Formula; System; Theory; Remark; Result
Ruddlesden-Popper Ba2TiO4; (001) film at -2% biaxial strain, space group I4/mmm, the ideal Ruddlesden-Popper cell's axes a ≤ b, single domain at 0 K and fixed strain; r2SCAN+rVV10 with PBEsol's Born charges and ε∞; this method missed its lab check; "out-of-plane dielectric constant between fields of ±1 MV/cm 21.8; out-of-plane polarization change ΔP_⊥ under an applied field of 1 MV/cm 1.84 μC/cm²; electrostatic energy density stored at 1 MV/cm along the film normal 0.92 J/cm³"
gas-phase dissociative ionization e⁻ + RhCp(CO)(PF3) → RhCp(CO) + PF3⁺ + 2 e⁻; -; PBE0-D3(BJ)//ωB97X-D3(BJ); "not checked against measurements; a ground state's spin is unsure"; 0 K thermochemical threshold energy 13.63 eV